With AM05, we obtain for Ca2LaAlO in P4/mmm a computed band gap of 0.00 eV. With HSE06, we obtain for half-Heusler ZrIrAs a computed band gap of 1.09 eV. Calculations on GeBr4 in I-42m with M06-SX yield a computed band gap of 4.80 eV. Calculations on BaAg2GeSSe3 in P1, no. 1 (+2% uniaxial strain along [100], other dimensions held) with r²SCAN+D3(BJ) yield a computed band gap of 0.69 eV. With HSE06, we obtain for LuAuOS in Cmme (on the lattice of LaAuOS) a computed band gap of 1.15 eV. With HSE06, we obtain for Mg4GeTe3S2 in Cm a computed band gap of 0.70 eV. Calculations on Sb2ScAlO6 in R3m, no. 160 (+1.5% shear strain between [1-100] and [0001]) with revPBE0 yield a computed band gap of 5.15 eV. Calculations on paratellurite (TeO2) (-3% biaxial strain in the (110) plane) with HSE06 yield a computed band gap of 3.96 eV. Experimentally, unstrained TeO2 (α, P41212) has an optical gap of 3.75 eV. With SCAN, we obtain for ordered GaP0.75Sb0.25 in P3m1, no. 156 a computed band gap of 0.00 eV. Calculations on MgZrN2 in R-3m, no. 166 (-2% biaxial strain in the (0001) plane) with HSE06 yield a computed band gap of 1.85 eV. With HSE06, we obtain for W3Co in Pm-3n, no. 223 a computed band gap of 0.00 eV. Calculations on SnGeSi4 in P3m1 (+1.6% uniaxial strain along [0001]) with HSE06 (remark: doubtful) yield a computed band gap of 0.23 eV. With M06-SX, we obtain for ordered Si0.5Sn0.5 in P-6m2, no. 187 (+2% biaxial strain in the (0001) plane) a computed band gap of 0.37 eV. With LDA (VWN), we obtain for Pb2SnI6 in C2/m, no. 12 a computed band gap of 1.83 eV. With HSE06, we obtain for Rb2N2F in C2/m a computed band gap of 0.00 eV. With r²SCANh, we obtain for Mg3Be3Se4Te2 in P3m1, no. 156 a computed band gap of 2.37 eV. With MVS, we obtain for Mg3Nb2O8 in C2/m, no. 12 (-4.5% uniaxial strain along [001], other dimensions held) a computed band gap of 5.17 eV. Calculations on PdRh2 in P-3m1 with vdW-DF2 yield a computed band gap of 0.00 eV. With HSE06, we obtain for La2IrRh in Fm-3m, no. 225 a computed band gap of 0.00 eV. With DD-r²SCANH, we obtain for GdCuO2 in P6_3/mmc, no. 194 (at 3 GPa) a computed band gap of 4.19 eV. Calculations on Au2S in Pn-3m, no. 224 (-0.8% uniaxial strain along [111]) with DD-r²SCANH yield a computed band gap of 3.25 eV. With r²SCANh, we obtain for PbS2 in Pnnm, no. 58 a computed band gap of 1.25 eV. Calculations on Mg2GeO4 in Fd-3m, no. 227 (+2.4% uniaxial strain along [001]) with DD-r²SCANH yield a computed band gap of 6.71 eV. In experiments on Mg2GeO4 (spinel, Fd-3m), the optical gap is 5.1 eV (film, spectroscopic ellipsometry). With r²SCAN+SOC, we obtain for RaMgSbH in P3m1 a computed band gap of 1.98 eV.